Computed values

densified amorphous SiO2 network, reaction Si-O + H2 → Si-H + H-O of one molecule with one Si-O bond, for one representative 1.62 Å Si–O bond, attacked Si coordinated by 4 O, leaving O by 2 Si, Si–O–Si angle 137°
functional: r2SCAN+rVV10
remark: the glass is a bond-switching model
zero-point contribution to the precursor-state energy (referenced to the gas-phase molecule and pristine glass): 0.14 eV
ZPE correction to the barrier measured from the separated reactants (free gas and empty glass): 0.14 eV
zero-point energy correction to the reaction energy (relative to the free gas and the empty glass): 0.25 eV

amorphous GeS2, reaction S-S + CH3OH → S-OCH3 + H-S of one molecule with one S-S bond, at one 2.06 Å bond picked for a low product, with the attacked S bonded to 1 S and 1 Ge, and the leaving S to 1 S and 1 Ge at an angle of 95° to the bond
functional: r2SCAN+rVV10
remark: a learned potential made the glass
zero-point contribution to the precursor-state energy (referenced to the gas-phase molecule and pristine glass): 0.05 eV
zero-point energy correction to the reaction energy (relative to the free gas and the empty glass): -0.03 eV

amorphous GeSe network, reaction Ge-Se + NH3 → Ge-NH2 + H-Se of one molecule with one Ge-Se bond, for a representative 2.4 Å Ge–Se bond, attacked Ge coordinated by 2 Se and 2 Ge, leaving Se by 2 Ge, Ge–Se–Ge angle 94°
functional: r2SCAN+rVV10
remark: a learned potential made the glass; other bonds change too
zero-point contribution to the precursor-state energy (referenced to the gas-phase molecule and pristine glass): 0.09 eV
zero-point energy correction to the reaction energy (relative to the free gas and the empty glass): -0.01 eV

amorphous Al2SiO5 network, reaction Al-O + H2 → Al-H + H-O of one molecule with one Al-O bond, single typical site: bond length 1.76 Å, Al under attack with 4 O neighbors, departing O with 3 Al neighbors and angles to the bond of 114° and 128°
functional: r2SCAN+rVV10
remark: a learned potential made the glass
zero-point contribution to the precursor-state energy (referenced to the gas-phase molecule and pristine glass): 0.11 eV

amorphous WO3, reaction W-O + NH3 → W-NH2 + H-O of one molecule with one W-O bond, at one 1.83 Å bond picked for a low product, with the attacked W bonded to 6 O, and the leaving O to 2 W at an angle of 112° to the bond
functional: r2SCAN+rVV10
remark: a learned potential made the glass; other bonds change too; its cells are open ones, with large voids
zero-point contribution to the precursor-state energy (referenced to the gas-phase molecule and pristine glass): 0.14 eV